Simulation summary

Task: estimate the r2SCAN result for V_O near the a-ZrO₂/a-Al₂O₃ interface (5.4 Å deep in a-ZrO₂, measured from interface 1) (remark: one site in one model; a metastable level in HSE06; the glass itself may hold the carrier; a lower structure may be missing; the same calculation in HSE06 missed its lab check).
Answer: Et − Ev (+2/+1), a-ZrO₂ 3.33 eV

Task: estimate the HISS result for O_i near the a-ZrO₂/a-SiO₂ interface (d = 0.4 Å into a-ZrO₂ (interface 1), coordination 1 O + 1 Zr for charge +2 and 1 Si + 1 Zr for charge -2) (remark: one site in one model; a metastable level in HSE06; includes a wider rearrangement of the stack; not converged with the cell's size; the same calculation in HSE06 missed its lab check).
Answer: Et − Ev (+1/-2), a-ZrO₂ 1.79 eV, Et − Ev (0/-1), a-ZrO₂ 2.08 eV and Et − Ev (-1/-2), a-ZrO₂ 1.60 eV